DFT results

Task: estimate the r2SCAN result for C2 Mg4 Ti3 (R-3m).
Answer: net magnetic moment μ 0.0 μB/atom

Q: What does r2SCAN give for Fe2 H15 La3 (R3m)?
A: The net magnetic moment μ is 0.0 μB/atom.

Task: estimate the r2SCAN+rVV10 result for MgH2F4 (P21/c).
Answer: net magnetic moment μ 0.0 μB/atom

Q: What does r2SCAN give for Ac3 Al3 N2 O12 Si3 (C2)?
A: The net magnetic moment μ is 0.0 μB/atom.

Q: What does r2SCAN+rVV10 give for KLaRuSi (P4/nmm)?
A: The net magnetic moment μ is 0.0 μB/atom.

Task: estimate the r2SCAN result for Al6 Ho1 Th1 (P-6m2) (remark: 4f moments left out).
Answer: net magnetic moment μ 0.0 μB/atom

Q: What does PBE give for K1 Pt1 Sb1 (P6_3/mmc)?
A: The net magnetic moment μ is 0.0 μB/atom.

Q: What does r2SCAN give for 2H-CuAlO2 (P63/mmc)?
A: The net magnetic moment μ is 0.0 μB/atom.

Q: What does optB86b-vdW give for InSnF3 (R-3)?
A: The net magnetic moment μ is 0.0 μB/atom.

Q: What does r2SCAN give for Li2 O3 Pd1 (C2/m)?
A: The net magnetic moment μ is 0.0 μB/atom.

Task: estimate the r2SCAN result for Al6 La2 Nd1 (P6/mmm) (remark: 4f moments left out).
Answer: net magnetic moment μ 0.0 μB/atom

Q: What does r2SCAN give for Ca3SiO5 (P4/ncc)?
A: The net magnetic moment μ is 0.0 μB/atom.